DFT-HSE06 predicts that Bi₂In₄S₉ in P2₁/m has a calculated direct band gap of 2.55 eV.